{"compound": "LuCsSeTe", "space_group": "Pmm2", "method": "LAK", "remark": "doubtful: it includes the strain energy of another functional's geometry", "heat of formation [eV per atom]": -1.43}
{"compound": "AlBi2ScO6", "space_group": "R3", "method": "MACE-MPA-0 (machine-learned potential)", "heat of formation [eV per atom]": -2.31}
{"compound": "Ga2LiAs2", "space_group": "Cmmm", "method": "DFT (LDA)", "heat of formation [eV per atom]": -0.02}
{"compound": "Al3Ga3N3As2P", "space_group": "P31m", "method": "PET-OMat-S (machine-learned potential)", "heat of formation [eV per atom]": -0.31}
{"compound": "Nb2HfO6", "space_group": "C222", "method": "revPBE", "heat of formation [eV per atom]": -2.52}
{"compound": "Pd2Ni2GeSi3", "space_group": "Pm", "method": "optB86b-vdW", "remark": "doubtful: it includes the strain energy of another functional's geometry", "heat of formation [eV per atom]": -0.43}
{"compound": "SnCuAg2", "space_group": "Pmm2", "method": "DFT (PBE)", "remark": "doubtful: it includes the strain energy of another functional's geometry", "heat of formation [eV per atom]": 0.06}
{"compound": "NiPt5Ge2Si2", "space_group": "Cm", "method": "SevenNet-l3i5 (machine-learned potential)", "heat of formation [eV per atom]": -0.54}
{"compound": "Al3PAs2", "space_group": "Imm2", "method": "DFT (r2SCAN)", "remark": "doubtful: it includes the strain energy of another functional's geometry", "heat of formation [eV per atom]": -0.67}
{"compound": "TiHf5N6", "space_group": "C2/m", "method": "LAK", "remark": "doubtful: it includes the strain energy of another functional's geometry", "heat of formation [eV per atom]": -1.80}
{"compound": "Sn2Ni21P6", "space_group": "Fm-3m", "method": "DFT (PBE)", "heat of formation [eV per atom]": -0.42}
{"compound": "SnTa4C3Ge2", "space_group": "P3m1", "method": "PET-MAD-S 1.6 (machine-learned potential)", "remark": "doubtful: it relaxed to a cell whose proportions differ from the given one's by over 8%", "heat of formation [eV per atom]": 0.26}
{"compound": "SnSiGe2", "space_group": "P-4m2", "method": "PET-OMat-S (machine-learned potential)", "heat of formation [eV per atom]": 0.08}
{"compound": "ReSTe", "space_group": "P-6m2", "method": "DFT (PBE)", "remark": "doubtful: it includes the strain energy of another functional's geometry", "heat of formation [eV per atom]": 0.07}
{"compound": "MgZn3O4", "space_group": "R3m", "method": "revTPSS", "remark": "doubtful: it includes the strain energy of another functional's geometry", "heat of formation [eV per atom]": -1.68}
{"compound": "CrTaC2", "space_group": "R-3m", "method": "DFT (LDA)", "heat of formation [eV per atom]": -0.24}
{"compound": "In2GaAlSe6", "space_group": "P-6m2", "method": "TPSS", "heat of formation [eV per atom]": -0.51}
{"compound": "B19 IrMo", "method": "TPSS", "remark": "doubtful: it includes the strain energy of another functional's geometry", "heat of formation [eV per atom]": -0.33}
{"compound": "TiWCo4", "space_group": "F-43m", "method": "PET-OMat-S (machine-learned potential)", "heat of formation [eV per atom]": -0.13}
{"compound": "MoZr4W3Si8", "space_group": "Pm", "method": "MACE-MPA-0 (machine-learned potential)", "heat of formation [eV per atom]": -0.45}
{"compound": "ZnCdO2", "space_group": "P3m1", "method": "SevenNet-0+D3(BJ) (machine-learned potential)", "heat of formation [eV per atom]": -1.22}
{"compound": "ZrHfPb2O6", "space_group": "P4/mmm", "method": "DFT (PBEsol)", "heat of formation [eV per atom]": -2.51}
{"compound": "AlCuTe2", "space_group": "R-3m", "method": "PET-MAD-S 1.6 (machine-learned potential)", "heat of formation [eV per atom]": -0.20}
{"compound": "PbMgSe2", "space_group": "R3m", "method": "PET-MAD-S 1.6 (machine-learned potential)", "heat of formation [eV per atom]": -0.93}